Calculated properties

wurtzite AlN, Al-site Ca paired with Al-site B (CaAl–BAl), ground-state configuration in each charge state / DFT-HSE06 (remark: not checked against measurements) / E_f(strained) − E_f(unstrained) for q = -1 at EF = E_VBM, hydrostatic ΔV/V0 = -1.5% 122 meV / E_f(strained) − E_f(unstrained) for q = -1 at EF = E_VBM, hydrostatic ΔV/V0 = +1.5% -130 meV / change in defect formation energy at +2% biaxial strain in the (001) plane for charge state -1, with the Fermi level at the VBM -711 meV / formation energy at -1% strain under [100] uniaxial stress relative to the unstrained crystal, charge state -1, energetically most favourable orientation, Fermi level at the valence band maximum 21 meV / formation energy at +1% strain under [100] uniaxial stress relative to the unstrained crystal, charge state -1, energetically most favourable orientation, Fermi level at the valence band maximum -174 meV
diamond cubic Si, substitutional Sn dopant paired with a substitutional Au dopant (SnSi–AuSi), ground-state configuration in each charge state / DFT-HSE06 (remark: the spin is unsure) / E_f(strained) − E_f(unstrained) for q = +1 at EF = E_VBM, hydrostatic ΔV/V0 = -1.5% 127 meV / E_f(strained) − E_f(unstrained) for q = +1 at EF = E_VBM, hydrostatic ΔV/V0 = +1.5% -124 meV / strain-induced change in formation energy of the defect in charge state +1 with the Fermi level at the valence band maximum, most favourable orientation, (001) biaxial strain of -2% -24 meV / strain-induced change in formation energy of the defect in charge state +1 with the Fermi level at the valence band maximum, most favourable orientation, (001) biaxial strain of +2% -199 meV / formation energy at -1% strain under [110] uniaxial stress relative to the unstrained crystal, charge state +1, energetically most favourable orientation, Fermi level at the valence band maximum 48 meV / formation energy at +1% strain under [110] uniaxial stress relative to the unstrained crystal, charge state +1, energetically most favourable orientation, Fermi level at the valence band maximum -123 meV